We ran PBEsol on ZrSi$_{2}$C$_{3}$ (Imm2, #44) and found that its formation enthalpy is -0.05 eV/atom.
When Ga$_{5}$IrY (P4/mmm, #123) is calculated with PBEsol, the formation enthalpy is -0.58 eV/atom.
We ran HSE06 on ordered GaP$_{0.2}$Sb$_{0.8}$ (R3m, #160) and found that its formation enthalpy is -0.25 eV/atom.
We ran SOGGA on ordered In$_{0.125}$Ga$_{0.875}$Sb (R3m, #160) (remark: doubtful: it includes the strain energy of another functional's geometry) and found that its formation enthalpy is -0.06 eV/atom.
When Sc$_{2}$GeTe (R$\bar{3}$m, #166) is calculated with vdW-DF3-opt1, the formation enthalpy is -1.11 eV/atom.
When RhW$_{2}$C (P6$_{3}$/mmc, #194) is calculated with MACE-MPA-0 (machine-learned potential), the formation enthalpy is -0.06 eV/atom.
We ran PBEsol on HgMn$_{3}$S$_{3}$Te (Pmm2, #25) (remark: not the ground state) and found that its formation enthalpy is -0.23 eV/atom.
We ran r2SCAN+rVV10 on Ni$_{2}$La$_{2}$ON$_{3}$ (Fmmm, #69) and found that its formation enthalpy is -1.16 eV/atom.